r2SCAN+rVV10 predicts that vacancy-compensated HfO₂:Sr (space group P42/nmc, 6.25 at.% Sr on a cation basis, 3.12% of O sites empty, dopants successively filling neighboring cation planes ⊥ b of the polar phase) (stress-free, Hf30Sr2O62 cell) (remark: the tetragonal cell is distorted, and is tetragonal only on average) has a ⟨Z*⟩ of Sr of 2.59 e, a ⟨Z*⟩ of Hf of 5.21 e and a ⟨Z*⟩ of O of -2.61 e.
r2SCAN+rVV10 predicts that ZrO₂ (polar orthorhombic Pca2₁) doped with Sr on 3.12% of the cation sublattice and charge-balanced by vacancies on 1.56% of O sites ((111) film at -1% biaxial strain, one quasi-random Zr31SrO63 cell) has a ⟨Z*⟩ of Sr of 2.66 e, a ⟨Z*⟩ of Zr of 5.35 e and a ⟨Z*⟩ of O of -2.67 e.
r2SCAN+rVV10 predicts that Hf₀.₅Zr₀.₅O₂ with the monoclinic P21/c structure, Sr acceptors on 6.25% of the cation sublattice, O-site vacancies (3.12%) providing charge compensation (clamped to the polar phase's (001) plane at 0% biaxial strain, in its own lowest orientation, one quasi-random Hf15Zr15Sr2O62 cell) has a ⟨Z*⟩ of Sr of 2.68 e, a ⟨Z*⟩ of Hf of 5.13 e, a ⟨Z*⟩ of Zr of 5.19 e and a ⟨Z*⟩ of O of -2.58 e.
r2SCAN+rVV10 predicts that monoclinic (P21/c) ZrO2 with Sr on 6.25% of the cation sites and compensating vacancies on 3.12% of the O sites, with the dopants filling adjacent cation planes in turn, normal to the polar phase's b axis (stress-free, Zr30Sr2O62 cell) has a ⟨Z*⟩ of Sr of 2.65 e, a ⟨Z*⟩ of Zr of 5.24 e and a ⟨Z*⟩ of O of -2.62 e.
r2SCAN+rVV10 predicts that Hf₀.₅Zr₀.₅O₂ (polar orthorhombic Pca2₁) doped with Sr on 3.12% of the cation sublattice and charge-balanced by vacancies on 1.56% of O sites ((111) film at -2% biaxial strain, one quasi-random Zr16Hf15SrO63 cell) has a ⟨Z*⟩ of Sr of 2.67 e, a ⟨Z*⟩ of Hf of 5.22 e, a ⟨Z*⟩ of Zr of 5.30 e and a ⟨Z*⟩ of O of -2.63 e.
r2SCAN+rVV10 gives monoclinic (P21/c) Hf0.5Zr0.5O2 with Sr on 9.38% of the cation sites and compensating vacancies on 4.69% of the O sites (stress-free, one quasi-random Zr15Hf14Sr3O61 cell) a ⟨Z*⟩ of Sr of 2.61 e, a ⟨Z*⟩ of Hf of 5.09 e, a ⟨Z*⟩ of Zr of 5.20 e and a ⟨Z*⟩ of O of -2.57 e.
r2SCAN+rVV10 gives (Sr, W)-codoped t-ZrO₂ (P42/nmc) with dopants on 3.12% and 3.12% of cation sites, respectively (stress-free, one quasi-random Zr30SrWO64 cell) a ⟨Z*⟩ of Sr of 2.57 e, a ⟨Z*⟩ of Zr of 5.45 e, a ⟨Z*⟩ of W of 6.15 e and a ⟨Z*⟩ of O of -2.69 e.
r2SCAN+rVV10 predicts that polar orthorhombic (Pca21) HfO2 with Sr on 3.12% of the cation sites and compensating vacancies on 1.56% of the O sites ((001) film at -3% biaxial strain, one quasi-random Hf31SrO63 cell) has a ⟨Z*⟩ of Sr of 2.69 e, a ⟨Z*⟩ of Hf of 5.18 e and a ⟨Z*⟩ of O of -2.59 e.